At the DD-r2SCAN + one-dimensional multiphonon theory with HSE06 coupling level, a C substitutional on O (C_O) in zincite (zinc oxide) (total spin moment of 1 μB in the +3 charge state and 0 μB in the +2 charge state, with a metastable structure in the +3 charge state) (remark: one charge is never the lowest (negative U); from an extrapolated curve; such values missed their lab check badly, and real capture can be far faster) shows an electron capture cross section by direct multiphonon emission at 300 K for the defect in charge state +3 of 2.3e-14 cm².
At the HSE06 + one-dimensional multiphonon theory level, a Bi substitutional on Ga (Bi_Ga) in beta-gallium(III) oxide (at the Ga site with 6 O neighbors (average distance 2.00 Å), spin moment 0 μB in the +2 charge state and 1 μB in the +1 charge state) (remark: the host also self-traps holes; other routes probably dominate; the repulsion is overstated; such values missed their lab check badly, and real capture can be far faster) shows a direct multiphonon hole capture cross-section at 300 K, charge state +1 of 1.9e-23 cm², a direct multiphonon hole capture cross-section at 450 K, charge state +1 of 1.9e-22 cm², a hole capture coefficient C_p at 300 K by direct multiphonon capture, initial charge state +1 of 1.1e-16 cm³/s and an E_a of the hole-capture cross-section σ_p(T) around 300 K (initial charge state q = +1) of 0.15 eV.
According to HSE06 + one-dimensional multiphonon theory, Ge on Al's site next to a vacancy of O in α-Al2O3 [R-3c] (net spin 0 μB at charge +1 and 1 μB at charge 0) (remark: other routes probably dominate; depends on where the coupling is taken; such values missed their lab check badly, and real capture can be far faster) has an electron capture cross section by direct multiphonon emission at 300 K for the defect in charge state +1 of 9.2e-16 cm², an electron capture cross section by direct multiphonon emission at 150 K for the defect in charge state +1 of 1.3e-15 cm², an electron capture cross section by direct multiphonon emission at 450 K for the defect in charge state +1 of 1e-15 cm², a direct multiphonon rate coefficient for electron capture at T = 300 K into the defect with initial charge q = +1 of 1.7e-08 cm³/s and an apparent activation energy for thermally activated electron capture, from σ_n(T) near 300 K, capture at charge +1 of 0.00 eV.
According to r2SCAN + one-dimensional multiphonon theory with HSE06 coupling, a Si-on-C antisite (Si_C) in zinc-blende silicon carbide (total magnetic moment 1 μB for q = +1 and 0 μB for q = 0) (remark: from an extrapolated curve; such values missed their lab check badly, and real capture can be far faster) has a direct multiphonon hole capture cross-section at 300 K, charge state 0 of 1.4e-14 cm².
According to HISS + one-dimensional multiphonon theory with HSE06 coupling, the Cd–Zn complex (Cd_Ga–Zn_Ga) in wurtzite gallium nitride [P63mc] (total spin moment of 1 μB in the -1 charge state and 0 μB in the -2 charge state, with a metastable structure in the -2 charge state) (remark: the pair isn't bound at some charges; from an extrapolated curve; other routes probably dominate; such values missed their lab check badly, and real capture can be far faster) has a direct multiphonon hole capture cross-section at 300 K, charge state -2 of 7.6e-18 cm².
According to HISS + one-dimensional multiphonon theory with HSE06 coupling, the F–F complex (F_O–F_i) in monoclinic IGZO [P2/m] (ordered-cation cell, O site, neighbours 2 Ga + 2 Zn, d_avg = 1.99 Å, M = 2 μB (q = +2), M = 1 μB (q = +1), metastable at q = +1) (remark: such values missed their lab check badly, and real capture can be far faster) has a direct multiphonon hole capture cross-section at 300 K, charge state +1 of 1.1e-19 cm².
According to DD-r2SCAN + one-dimensional multiphonon theory with HSE06 coupling, the C–Sn complex (C_O–Sn_Hf) in monoclinic hafnia [P21/c] (at the O site with 3 Hf neighbors (average distance 2.08 Å), spin moment 1 μB in the +1 charge state and 2 μB in the 0 charge state) (remark: one charge is never the lowest (negative U); the spin is unsure; one vibration describes it poorly; from an extrapolated curve; other routes probably dominate; such values missed their lab check badly, and real capture can be far faster) has an electron capture cross section by direct multiphonon emission at 300 K for the defect in charge state +1 of 8.6e-18 cm².
At the r2SCAN + one-dimensional multiphonon theory with HSE06 coupling level, the N–O complex (N_i–O_i) in diamond cubic silicon [Fd-3m] (total magnetic moment 0 μB for q = +1 and 1 μB for q = 0) (remark: one charge is never the lowest (negative U); one vibration describes it poorly; from an extrapolated curve; other routes probably dominate; such values missed their lab check badly, and real capture can be far faster) shows an electron capture cross section by direct multiphonon emission at 300 K for the defect in charge state +1 of 1.7e-16 cm².